Calculated properties

When Ga5AlN2As4 [P3m1] is calculated with HISS, the computed bandgap energy is 0.00 eV.
We ran r2SCAN on Ga2MoTi2 [C2/m] and found that its resistivity ρ at 300 K is 59.3 μΩ cm.
We ran PBEsol on hexagonal-diamond Ge (+1.2% (11-20) biaxial strain) and found that its lowest zone-center optical phonon frequency (negative if imaginary) is 52.59 1/cm.
When Y2GeMoO8 [I-4] is calculated with PBEsol (remark: without LO-TO splitting), the highest Γ-point phonon frequency is 859 1/cm.